DFT results

crystal, case, method, remark, result
antiperovskite K3OI(100)/hexagonal GaN(11-20) heterostructure, -, r2SCAN+rVV10 with HSE06 band edges, -, VBO (film relative to the substrate) -0.61 eV; CBO (film relative to the substrate) -1.45 eV
I-42d AgInTe2(001) on P-4m2 HgCdTe2(001) [zincblende (100)], -, DFT-HSE06, not checked against measurements, VBO (film relative to the substrate) 0.19 eV; CBO (film relative to the substrate) 0.54 eV
rhombohedral IrF3(01-12)/rhombohedral MgB9N(0001), -, r2SCAN+rVV10, -, interfacial work of separation 2.55 J/m^2; minimum interfacial distance 1.46 Å; interfacial dipole energy 3.03 eV
Te in place of N at the interface of TiN(111) on GaN(10-10), 3.03×10¹⁴ per cm², DFT-HSE06, the contact is strongly strained; the reference site may not be converged; a lone dopant may differ; an idealized interface; the same calculation in r2SCAN failed its lab check on Si and Ge, segregation energy from bulk GaN -3.84 eV; segregation energy from bulk TiN -4.76 eV; energy change on moving the impurity from the interior of GaN to the interior of TiN 0.92 eV
Fddd TiSi2(001) on C2/m MnPS3(001), -, r2SCAN+rVV10, -, minimum interfacial distance 2.50 Å; interfacial dipole energy -0.61 eV
1L WSSe (Se side down) on a Bi(01-12) electrode, -, r2SCAN+rVV10 with HSE06 band edges, "this method failed a lab check: a barrier's change between two contacts, against spectra", electron barrier height 0.92 eV; hole barrier height 1.01 eV
Mo(110)/graphite-structured C(0001) interface, -, r2SCAN+rVV10, -, equilibrium interface separation d_eq 2.12 Å
"Ge/In0.1875Ga0.8125As0.0625P0.9375 heterojunction, strained to Ge (110)", -, HSE06 with spin–orbit coupling, -, VBO (first layer relative to the second layer) 0.906 eV; calculated band gap of the first layer 0.716 eV; calculated band gap of the second layer 1.848 eV
AlGaN2(10-10) contacted by AuCu3, -, DFT-r2SCAN, -, interface energy per unit area 1.94 J/m^2
trigonal ZrSe2(0001)/α-CdP2(010), -, r2SCAN+rVV10, -, interfacial work of separation 0.34 J/m^2; minimum interfacial distance 2.69 Å; interfacial dipole energy 1.06 eV
a-Ge0.9Ti0.1O2/1L WS2, -, dielectric-dependent PBE0, a learned potential made the glass; this method failed its lab check, calculated gate dielectric bandgap 6.746 eV
P63mc BeO(11-20) on R-3m CdCN2(11-20), -, r2SCAN+rVV10, -, interfacial work of separation 0.67 J/m^2; minimum interfacial distance 1.82 Å; interfacial dipole energy 0.47 eV